Simulation summary

[RPBE on r2SCAN+rVV10 geometries] zero-bias junction of FE Hf0.5Zr0.5O2(001) (Pca2_1) with O-terminated IrO2(100) on both sides, 8 cation planes thick, ordered alloy, rutile IrO2 strained to fit the film, abrupt single-domain model, polarization counted from cubic fluorite, with 1/2 O removed for each outermost cation at its top interface, polarized away from the top interface (remark: the same calculation in HSE06 missed its lab check): n-type Schottky barrier with polarisation pointing away from the interface = 2.11 eV, φBn at the interface where P points from the film into the electrode = 1.20 eV, Schottky barrier for holes ΦBp (P away from the contact) = 2.03 eV, p-type Schottky barrier with polarisation pointing towards the interface = 2.93 eV
[hybrid DFT (HSE06)] hexagonal gallium nitride, Sc_Ga–V_Ga center, charge 0, spin 3/2, about Cs symmetry, nucleus: Ga with 4 N at 1.93 to 1.95 Å, 3.89 Å from the atom with the most spin (remark: the isotropic part lacks core polarization): gallium-69 hyperfine parameter along the principal axis of weakest coupling = -29.3 MHz, intermediate-magnitude principal value of the ⁶⁹Ga hyperfine tensor = -32.4 MHz, gallium-69 hyperfine parameter along the principal axis of strongest coupling = -33.2 MHz